First-principles data

Calculations on BaSrCoWO₆ (R3m) with r²SCAN+U yield an E_form of -2.62 eV/atom.
Calculations on ThHg₂ (P6₃/mmc) with r²SCAN yield an intraband plasma frequency of 1.75 eV, an rms Fermi velocity ⟨v_F²⟩^(1/2) of 3.25 ×10⁵ m/s, a ρ·λ of 67.1 ×10⁻¹⁶ Ω m², a lowest Drude plasma frequency of 1.42 eV, an ωp,max of 1.90 eV and a resistivity × MFP along the best axis of 62.9 ×10⁻¹⁶ Ω m².
Calculations on Na2BaU2O7 (I4/mmm) with HSE06 yield a calculated direct gap Eg^dir of 3.84 eV.
Calculations on C₂₄H₁₆Mo₃N₄O₉ (C2) with r²SCAN+rVV10 yield a distance between the nearest hydrogen and carbon atoms of 1.08 angstrom, a distance between the nearest nitrogen and carbon atoms of 1.33 angstrom, a shortest C–C distance of 1.36 angstrom and a distance between the nearest molybdenum and oxygen atoms of 1.71 angstrom.
With r²SCAN+U shifted to the HSE06 gap, we obtain for CsLiCeBr5 (C2/c) a static refractive index n(0) of 1.60, an optical dielectric constant of 2.57, a real part of the complex refractive index at 589 nm of 1.62, an optical birefringence (λ → ∞) of 0.022, a double refraction for 589 nm light of 0.023 and an Abbe coefficient of 49.
Calculations on Mn₂PtSb₆ (P3̄1m) with r²SCAN yield a DOS(EF) (with SOC) of 0.32 per eV per atom.
With r²SCAN, we obtain for ScZr (Pnma) a Bader partial charge averaged over Sc sites of 1.09 e and a Bader partial charge averaged over Zr sites of -1.09 e.
With r²SCAN, we obtain for NbCoNi (Cmcm) an average spin moment per Co atom including induced moments of 1.45 μ_B.
With r²SCAN+rVV10, we obtain for SrCuAlTe₃ (P2₁/m) a Bader partial charge averaged over Sr sites of 1.46 e, a Bader partial charge averaged over Cu sites of 0.11 e, a Bader partial charge averaged over Al sites of 1.93 e and a Bader partial charge averaged over Te sites of -1.17 e.
Calculations on ErFe₆Ge₆ (P6/mmm) with r²SCAN yield a M_tot (excl. 4f) of 0.00 μB per formula unit.
With r²SCAN, we obtain for KPb₂IO₆ (P2₁/c) a distance between the nearest iodine and oxygen atoms of 1.88 angstrom, a distance between the nearest lead and oxygen atoms of 2.39 angstrom and a distance between the nearest potassium and oxygen atoms of 2.65 angstrom.
With r²SCAN, we obtain for Tl2Cd2TeO6 (C2/m) an E_form of -1.12 eV/atom.